When α-gallium germanium telluride is calculated with G0W0@r2SCAN (with r2SCAN's spin-orbit coupling added), the computed min. direct gap (G0W0, incl. SOC) is 1.03 eV and the computed direct QP gap minus fundamental QP gap (G_0W_0, SOC included) is 0.00 eV. We ran G0W0@r2SCAN (with r2SCAN's spin-orbit coupling added) on Pb₂NaIO₆ (space group P2₁/c) and found that its computed min. direct gap (G0W0, incl. SOC) is 4.75 eV and its computed direct QP gap minus fundamental QP gap (G_0W_0, SOC included) is 0.09 eV. We ran G0W0@r2SCAN (with r2SCAN's spin-orbit coupling added) on K2LiNbO4 (space group I-4) and found that its computed min. direct gap (G0W0, incl. SOC) is 7.07 eV and its computed direct QP gap minus fundamental QP gap (G_0W_0, SOC included) is 0.01 eV. When rocksalt caesium fluoride is calculated with G0W0@r2SCAN (with r2SCAN's spin-orbit coupling added), the computed min. direct gap (G0W0, incl. SOC) is 9.36 eV and the computed direct QP gap minus fundamental QP gap (G_0W_0, SOC included) is 0.23 eV.